tetragonal CaAg$_{2}$Ga$_{2}$ intermetallic [#129], point defect V$_{\mathrm{Ga}}^{×}$ (4-fold site), 30-atom host supercell, chemical potentials taken from the elemental phases; PBEsol; energy of formation: 1.1 eV
triclinic ordered TaW$_{0.5}$Mo$_{0.5}$Se$_{4}$ [#1], point defect Mo$_{\mathrm{Se}}^{×}$ (site 7 of 8), 24-atom host supercell, chemical potentials taken from the elemental phases; HSE06 (remark: doubtful: it includes the strain energy of another functional's geometry); energy of formation: 4.0 eV
tetragonal Y$_{2}$PtGa$_{8}$ intermetallic [#123], point defect V$_{\mathrm{Pt}}^{×}$, 44-atom host supercell, chemical potentials taken from the elemental phases; PBEsol; energy of formation: 2.5 eV
tetragonal MgCoNi$_{2}$C (magnesium cobalt nickel carbide) [#123], point defect Co$_{\mathrm{Ni}}^{×}$, 30-atom host supercell, chemical potentials taken from the elemental phases; mBEEF (remark: doubtful: it includes the strain energy of another functional's geometry); energy of formation: 0.3 eV
trigonal MnNiSe$_{2}$ (manganese nickel selenide) [#164], point defect Se$_{\mathrm{Ni}}^{×}$, 36-atom host supercell, chemical potentials taken from the elemental phases; r²SCAN+rVV10 (remark: doubtful: it includes the strain energy of another functional's geometry); energy of formation: 2.3 eV
La2PtAl3 [R-3m], neutral La vacancy, 24-atom cell, from the pure elements; rMS-RPBEl (remark: doubtful: it includes the strain energy of another functional's geometry); energy of formation: 2.4 eV
triclinic MgMn$_{2}$P$_{2}$O$_{8}$F$_{2}$ [#1], point defect V$_{\mathrm{F}}^{×}$ (next to 2 Mn), 30-atom host supercell, chemical potentials taken from the elemental phases; HSE06; energy of formation: 3.0 eV
hexagonal Lu$_{2}$O$_{2}$Se [#194], point defect Lu$_{\mathrm{i}}^{×}$, 30-atom host supercell, chemical potentials taken from the elemental phases; r2SCAN (remark: doubtful); energy of formation: 5.4 eV
hexagonal Mo$_{2}$AlN (molybdenum aluminum nitride) [#194], point defect Al$_{\mathrm{Mo}}^{×}$, 32-atom host supercell, chemical potentials taken from the elemental phases; PBEsol; energy of formation: -0.5 eV
tetragonal Mo$_{6}$CoPt intermetallic [#123], point defect C$_{\mathrm{i}}^{×}$, 32-atom host supercell, chemical potentials taken from the elemental phases; SCAN+rVV10 (remark: doubtful: it includes the strain energy of another functional's geometry); energy of formation: -0.7 eV
tetragonal Ti$_{5}$AgAl$_{4}$ intermetallic [#123], point defect V$_{\mathrm{Ag}}^{×}$, 40-atom host supercell, chemical potentials taken from the elemental phases; MACE-MPA-0 (machine-learned potential); energy of formation: 1.5 eV
trigonal Ba$_{3}$MnGe$_{2}$O$_{8}$ [#164], point defect V$_{\mathrm{O}}^{×}$ (2-fold site), 28-atom host supercell, chemical potentials taken from the elemental phases; r2SCAN; energy of formation: 3.7 eV
monoclinic ordered Cd$_{0.6}$Hg$_{0.4}$Te [#8], point defect Cd$_{\mathrm{Hg}}^{×}$, 30-atom host supercell, chemical potentials taken from the elemental phases; r2SCAN; energy of formation: -0.7 eV
orthorhombic Si$_{6}$CGe$_{5}$ [#21], point defect Ge$_{\mathrm{i}}^{×}$, 24-atom host supercell, chemical potentials taken from the elemental phases; PBEsol; energy of formation: 2.5 eV
hexagonal CaY$_{2}$Cu$_{6}$ intermetallic [#191], point defect Cu$_{\mathrm{i}}^{×}$, 27-atom host supercell, chemical potentials taken from the elemental phases; r2SCAN; energy of formation: 0.7 eV
orthorhombic NbTi$_{5}$Si$_{6}$ (niobium titanium silicide) [#71], point defect Nb$_{\mathrm{Ti}}^{×}$ (site 1 of 3), 24-atom host supercell, chemical potentials taken from the elemental phases; r2SCAN; energy of formation: 0.3 eV